Simulation summary

| Crystal | System | Functional | Remark | d_reactant(Ni-O), leaving ligand [Å] | Σ(Wiberg-Mayer bond orders) to the leaving ligand | Bader charge of the leaving ligand in the reactant [e] | D_e to unrelaxed fragments [kJ/mol] |
|---|---|---|---|---|---|---|---|
| gas-phase reaction Ni(thd)2 → Ni(thd) + thd | thd: 2,2,6,6-tetramethyl-3,5-heptanedionato | PBE0-D3(BJ) | a ground state's spin is unsure | 1.852 | 0.74 | -0.59 | 457 |